First-principles data

Crystal & Space group & experiment & Theory & Formation enthalpy [eV/atom] \\
\hline
ZrSi$_{2}$ & No. 62 & ZrSi2 (orthorhombic, Cmcm): formation enthalpy -159.4 kJ/mol (298 K) & DFT (PBE) & -0.60 \\
PuSBr & No. 59 & - & r2SCAN+rVV10 & -2.01 \\